Simulation summary

Compound, Symmetry, Functional, Remark, Enthalpy of mixing ΔH_mix from the C2/m end members RbVOI4 and RbNbOI4 [meV/atom]
VNbRb2O2I8, "P-1, #2", CHGNet 0.3.0 (machine-learned potential), doubtful: it includes the strain energy of another functional's geometry, -14.43